Calculated properties

According to transition-state theory on rev-vdW-DF2 on r2SCAN+rVV10 geometries, one Se atom on free-standing pristine monolayer 1H-WS2 (remark: not checked against measurements; bonds of the sheet break open; new bonds form within the sheet; the atom probably desorbs more easily than it passes; rough, by a factor of ten or more; no tunnelling) has a log₁₀(k/s⁻¹) for through-sheet barrier crossing from the landing site at 25 °C of -109.3 and a log₁₀(k/s⁻¹) for through-sheet barrier crossing from the landing site at 400 °C of -41.9.
At the transition-state theory on RPBE-D3(0) on r2SCAN+rVV10 geometries level, a single F atom on freestanding graphene with one O-substituted nanopore (six-carbon ring removed, all 6 rim C atoms replaced) (remark: not checked against measurements; an electronic state is unsure; rough, by a factor of ten or more; no tunnelling) shows a log₁₀(k/s⁻¹) for through-sheet barrier crossing from the landing site at 25 °C of -10.6 and a log₁₀(k/s⁻¹) for through-sheet barrier crossing from the landing site at 400 °C of 2.9.
At the transition-state theory on rev-vdW-DF2 on r2SCAN+rVV10 geometries level, free-standing graphene with a divacancy and a single Br atom (remark: not checked against measurements; bonds of the sheet break open; the atom probably desorbs more easily than it passes; rough, by a factor of ten or more; no tunnelling) shows a log₁₀(k/s⁻¹) for through-sheet barrier crossing from the landing site at 25 °C of -27.1 and a log₁₀(k/s⁻¹) for through-sheet barrier crossing from the landing site at 400 °C of -5.5.
At the transition-state theory on r2SCAN+rVV10 level, one Si atom on a suspended h-BN monolayer with a V_B whose 3 rim atoms are O-substituted (remark: not checked against measurements; bonds of the sheet break open; the atom probably desorbs more easily than it passes; rough, by a factor of ten or more; no tunnelling) shows a log₁₀(k/s⁻¹) for through-sheet barrier crossing from the landing site at 25 °C of -23.3, a log10 of the prefactor for crossing the barrier through the sheet in s⁻¹, from where it lands, 25 °C of 12.4, a log₁₀(k/s⁻¹) for through-sheet barrier crossing from the landing site at 400 °C of -3.4 and a log10 of the prefactor for crossing the barrier through the sheet in s⁻¹, from where it lands, 400 °C of 12.4.